Calculated properties

At the harmonic transition-state theory on r²SCAN+rVV10//rev-vdW-DF2 level, hydrogen abstraction from Ru(CH₃CH(CH₂)CH₃)Cl(CO)₃* by the Al-terminated RuAl(100) surface to form Ru(CH₃C(CH₂)CH₃)Cl(CO)₃* and H* (remark: the same calculation in rev-vdW-DF2 missed its lab check on barriers; the barrier may be too low, as DFT didn't follow the whole path; a much lower path may exist; no saddle was found on the path) shows a log10 of the forward rate constant in s⁻¹ at 200 °C of -0.6, a log10 of the forward rate constant in s⁻¹ at 300 °C of 1.8, a log10 of the forward rate constant in s⁻¹ at 400 °C of 3.4 and a base-10 logarithm of the per-site reverse rate constant in s⁻¹ at 300 °C and unit coverages of 6.5.